interstitial H atom beneath the C54-TiSi₂(111) surface with Si termination, axes a < b < c, 1.5 H atoms/nm², most stable site up to 2.15 Å deep; BEEF-vdW on rescaled rev-vdW-DF2 geometries (remark: the same calculation in rev-vdW-DF2 missed its lab check on pure metals; the clean surface is partly reconstructed); incorporation energy of H with μ_H = ½ E(H₂) (gas-phase molecule, negative if exothermic): 0.66 eV; E − E(H on surface): 0.81 eV
oxygen interstitial in the subsurface region of CoSi₂(111) (Si-terminated), 2.0 × 10¹⁴ O atoms/cm², most stable position in the 2.58–5.16 Å depth range; RPBE on rescaled rev-vdW-DF2 geometries (remark: the same calculation in rev-vdW-DF2 missed its lab check on pure metals; the thin clean slab is slightly more stable with its upper planes slid); O absorption energy relative to H₂O(g) − H₂(g) (negative if exothermic): 1.57 eV; E − E(O on surface): 1.41 eV